DFT results

NiPt2 [Cmmm] by SCAN (remark: doubtful: it includes the strain energy of another functional's geometry) => formation enthalpy -0.14 eV per atom
CrMnPt4Al2 [P4mm] by DFT-PBEsol => formation enthalpy -0.63 eV per atom
CeCuCd [P-62m] by rMS-RPBEl (remark: doubtful: it includes the strain energy of another functional's geometry) => formation enthalpy -0.15 eV per atom
MnRhO4 [P2_1, no. 4] by vdW-DF-cx (remark: doubtful: it includes the strain energy of another functional's geometry) => formation enthalpy -1.29 eV per atom
Co6Al5Ga3 [Pm], Pm order with 58% unlike pairs by DFT-PBEsol => formation enthalpy -0.44 eV per atom
YIrP [P-6m2, no. 187] by DFT (r2SCAN) => formation enthalpy -1.31 eV per atom
Mg2LaZnSb3 [P6_3/mmc, no. 194] by DFT-PBEsol => formation enthalpy -0.52 eV per atom
SiAl2C [R-3m, no. 166] by RPA@r2SCAN => formation enthalpy 0.04 eV per atom
Be4ZnSe5 [I-4m2, no. 119] by mBEEF (remark: doubtful: it includes the strain energy of another functional's geometry) => formation enthalpy -0.85 eV per atom
CdGe2 [R-3m] by DFT (LDA) => formation enthalpy 0.21 eV per atom
Ni3Ag2In [C2, no. 5] by DFT (r2SCAN) => formation enthalpy 0.15 eV per atom
YPd2Zn [Pmma, no. 51] by PET-OMAD-S (machine-learned potential) => formation enthalpy -0.68 eV per atom
Ba3Bi2Sb4 [C2/c] by DFT-PBEsol => formation enthalpy -0.63 eV per atom
Y2NiZn3 [Pmm2] by optB88-vdW => formation enthalpy -0.50 eV per atom
SnGeO4 [P21/c] by DFT-PBEsol => formation enthalpy -1.75 eV per atom
Li4Cu5 [I4/mmm, no. 139] by RPA@r2SCAN (remark: doubtful: it includes the strain energy of another functional's geometry) => formation enthalpy 0.00 eV per atom
TiSTe [I212121] by MACE-MPA-0 (machine-learned potential) => formation enthalpy -0.74 eV per atom
MgHg2SSe2 [P3m1, no. 156] by DFT-PBEsol => formation enthalpy -0.46 eV per atom
C20H12As4S4 [C2/c, no. 15] by r2SCAN+D3(BJ)-ATM => formation enthalpy 0.05 eV per atom
V4TiC5 [R-3m, no. 166] by DFT-PBEsol => formation enthalpy -0.62 eV per atom
YRu3AlSn [P6_3/mmc, no. 194] by optPBE-vdW => formation enthalpy -0.21 eV per atom
AlCoSe3 [Cmc2_1, no. 36] by PET-OMat-S (machine-learned potential) => formation enthalpy -0.47 eV per atom
Sc4RuCu2Zn [R-3m, no. 166] by DFT (r2SCAN) => formation enthalpy -0.43 eV per atom
PdNi3 [C2/m, no. 12], FM state by DFT-PBEsol => formation enthalpy 0.05 eV per atom
Co3PdSe4S4 [C2/m, no. 12] by rVV10 => formation enthalpy -0.34 eV per atom
LaCoPtSi2 [P4/nmm, no. 129], FM state by DFT (r2SCAN) => formation enthalpy -0.91 eV per atom
Pt4Cu5Al3 [P3m1, no. 156] by MACE-MPA-0 (machine-learned potential) => formation enthalpy -0.48 eV per atom
Ga4Al3NAs6 [R3m, no. 160] by SCAN (remark: doubtful: it includes the strain energy of another functional's geometry) => formation enthalpy -0.38 eV per atom
SrY2S3 [P-3m1, no. 164], initial space group P-3m1, form 2 by DFT (r2SCAN) => formation enthalpy -2.33 eV per atom
FeMoO4 [Cmcm, no. 63] by DFT-PBEsol => formation enthalpy -1.68 eV per atom; vs experiment: FeMoO4 (phase not stated): formation enthalpy = -1075 kJ/mol (298 K)
MnFePdNi [Pmmm, no. 47] by PET-OMat-S (machine-learned potential) => formation enthalpy -0.03 eV per atom
Ga4N2PSb [Cm] by r2SCAN+rVV10 => formation enthalpy 0.10 eV per atom